First-principles data

Crystal; Symmetry; Case; measured; Theory; Remark; Ionization potential [eV]
InGa5Se2S4; Cm; sheet, 2 layers; -; DFT (LDA); doubtful; 6.15
Bi₃AsS₃; P2₁/m, monoclinic; (010) surface, 6.2 Å thick film; -; DFT-r2SCAN; -; 4.79
CsTl₂NbTe₄; I4̄2m, tetragonal; (100) surface, 12.3 Å thick film; -; DFT-r2SCAN; -; 5.30
Cs2PtF4Cl2; I4/mmm; (100) surface, 7.0 Å film; -; DFT (LDA); -; 6.72
ferric arsenate; Pmn2₁, orthorhombic; (100) surface, 8.7 Å thick film; -; DFT-HSE06; not the ground state; 8.85
BaBi2O6; Fddd; (010) surface, 6.1 Å film; -; r2SCAN+rVV10; -; 6.42
Be₂Y₂SiO₇; P4̄2₁m, tetragonal; (100) surface, 7.3 Å thick film; -; r2SCAN+D3(BJ); -; 5.93
Cd₃O₂S; Cc, monoclinic; (010) surface, 17.0 Å thick film; -; DFT-r2SCAN; -; 6.18
cuprous oxide; Cmcm, orthorhombic; (100) surface, 3.7 Å thick film; Cu2O (Pn-3m): ionisation energy 5.15 eV (photoemission threshold); DFT-HSE06; -; 5.71
indium(III) telluride; R3̄c, rhombohedral; (101̄1) surface, 6.1 Å thick film; -; rMS-RPBEl; -; 5.24
BaScAgS₂Se; Cmcm, orthorhombic; (110) surface, 7.7 Å thick film; -; DFT-PBEsol; -; 4.57
Sn₃GeS₄Se₄; -; neutral S on the Se site (S_Se) (site 3 of 4) in a sheet, 36-atom host supercell; -; SCAN+rVV10; -; 6.32